Calculated properties

crystal	space group	case	theory	result
Hf4Al	I4/m, #87	-	hybrid DFT (HSE06)	wavenumber of the lowest-lying optical phonon at the Brillouin zone centre (negative if imaginary) 73.20 cm⁻¹
BaZnO2	P3_121, #152	-	DFT-PBEsol	wavenumber of the lowest-lying optical phonon at the Brillouin zone centre (negative if imaginary) 69.27 cm⁻¹; average lattice thermal conductivity at room temperature 2.482 W/mK; lattice thermal conductivity κ⊥ (normal to c) at room temperature 2.374 W/mK; lattice thermal conductivity parallel to c (300 K) 2.697 W/mK; mean phonon thermal conductivity κph at room temperature, excluding phonon-isotope scattering 2.489 W/mK
rock-salt YN	-	biaxially strained by +1.5% in the (001) plane	WC	wavenumber of the lowest-lying optical phonon at the Brillouin zone centre (negative if imaginary) 129.8 cm⁻¹
ScWF6	Fm-3m, #225	-	vdW-DF-cx	wavenumber of the lowest-lying optical phonon at the Brillouin zone centre (negative if imaginary) 22.38 cm⁻¹